Simulation summary

single-layer Ga2S3 with an α-In2Se3-type structure, at +4% biaxial strain, in a form that is polar, but stacked as AbBaC, on the polar form's lattice by DFT (LDA) (remark: not checked against measurements) → energy relative to the polar form 3.99 meV per 5-atom cell
single-layer In2S3 with an α-In2Se3-type structure, at +2% biaxial strain, in a form that is polar, but stacked as AbBaC, on the polar form's lattice by DFT-PBEsol (remark: not checked against measurements) → energy relative to the polar form 4.42 meV per 5-atom cell
single-layer Ga2Se3 with an α-In2Se3-type structure, in a form with sixfold metals and the middle anion centred (AbCaB), on its own relaxed lattice by DFT-r2SCAN (remark: not checked against measurements) → energy relative to the polar form 473.11 meV per 5-atom cell
an α-In2Se3-type monolayer of In2Se3, at -4% biaxial strain, in a form that is polar, but stacked as AbBaC, on the polar form's lattice by DFT-PBEsol (remark: not checked against measurements) → energy relative to the polar form 17.25 meV per 5-atom cell